formula	space group	case	theory	remark	Marcus capture barrier (hole capture at charge +1) [eV]
bixbyite indium oxide	Ia-3, No. 206	N–vacancy complex (N_O–V_In), In sublattice position coordinated by 6 O atoms, mean separation 2.19 Å, total spin magnetization 0 μB (charge state +2), 1 μB (charge state +1)	DD-r2SCAN	it has rearranged away from the named sites; one charge is never the lowest (negative U); the host also self-traps holes; from an extrapolated curve; such barriers missed their lab check, and real ones can be far lower	0.18